Calculations on thermal ALD of Ni on Ni(111) from Ni(CH2CHCH2)Cp, then chd (doses: 10 Pa for 2 s then 100 Pa for 10 s, with 5 s purges, chd: 1,3-cyclohexadiene) with a mean-field microkinetic model on rev-vdW-DF2 (worse than guessing on published processes) (remark: this model missed its lab check; the model has no sink for the precursor's carbon, so any that stays limits growth; self-limited growth, with solid C favoured) yield a net areal density of Ni atoms added per cycle at 100 °C of 0.30 atoms/nm², a net areal density of Ni atoms added per cycle at 200 °C of 0.80 atoms/nm², a net areal density of Ni atoms added per cycle at 300 °C of 0.91 atoms/nm² and a net areal density of Ni atoms added per cycle at 400 °C of 1.0 atoms/nm².